Within r²SCAN, PdPtAl2 [No. 225] is found to have a L* of 75, an a* value of 27, a CIELAB yellow-blue coordinate b* of 23 and a C* (CIELAB color) of 36.